First-principles data

[r²SCAN on HSE06 geometries] AlN, Sr-on-Al substitution (SrAl), charge 0, spin 1/2, about Cs symmetry, nucleus: Al with 4 N at 1.85 to 1.90 Å, 1.9 Å from the atom with the most spin, mean of 2 alike (remark: the isotropic part lacks core polarization): isotropic ²⁷Al hyperfine coupling a = -24.1 MHz, axial ²⁷Al hyperfine coupling b (A∥ = a + 2b) = 0.42 MHz
[HSE06] α-Al2O3, Ga–Cu defect pair (Ga_Al–Cu_i), charge +3, spin 1, about C1 symmetry, nucleus: Al with 6 O at 1.80 to 1.99 Å and 1 Cu at 2.28 Å, 2.28 Å from the atom with the most spin (remark: the isotropic part lacks core polarization): isotropic ²⁷Al hyperfine coupling a = -5.90 MHz, axial ²⁷Al hyperfine coupling b (A∥ = a + 2b) = 0.63 MHz